{"formula": "SrNb₂O₆", "sg": "Pbam", "lab value": "SrNb2O6 (monoclinic, P21/c): density = 5.11 g/cm³ (298 K)", "xc": "r²SCAN", "density ρ [g/cm3]": 5.097, "avg. NN distance rNN [angstrom]": 1.972, "cell parameter a [angstrom]": 5.871, "unit-cell parameter b [angstrom]": 10.65, "lattice parameter c [angstrom]": 3.848, "mean interatomic distance between strontium and its 10 nearest neighbouring atoms [angstrom]": 2.761}
{"formula": "M-GdNbO₄", "case": "sodium substituting for niobium, 1 of 4 replaced", "xc": "TASK", "total magnetization of the cell [μB]": 24, "maximum site-projected spin moment [μB]": 6.749}